Simulation summary

At the r²SCAN+U level, triclinic TlSn$_{2}$VF$_{8}$ in P-1 shows an average Tl Bader charge of 0.83 e, an average Sn Bader charge of 1.64 e, an average V Bader charge of 2.13 e and an average F Bader charge of -0.78 e. According to r²SCAN+rVV10, monoclinic C$_{16}$H$_{36}$Ag$_{2}$N$_{4}$O$_{5}$ in C2 has an electric field gradient (EFG) V$_{zz}$ at silver nuclei of -20.8 ×10²¹ V/m² and a quadrupole asymmetry parameter for silver of 0.66.